First-principles data

## V_O at the 180° (100) domain wall in orthorhombic Pca2_1 Hf₀.₅Zr₀.₅O₂, with the tetragonal pattern reversed and the polar layers in register, cations ordered in planes that alternate along c, charge +2, defect at (0.25, 0.25, 0.25) of the non-polar parent's cell, 4-fold O site, one defect per 51 Å² of wall, wall moving with oxygen crossing the cation plane
r2SCAN on r2SCAN+rVV10 geometries results
remark: not checked against measurements
DW migration barrier, defect-free, same wall area: 0.105 eV